Calculated properties

When the gas-phase dissociative electron attachment e⁻ + SiMe2(NCO) → SiMe(NCO) + CH3⁻ is calculated with ωB97M-V//ωB97X-D3(BJ) (remark: not checked against measurements), the thermodynamic threshold energy at 0 K is 2.25 eV.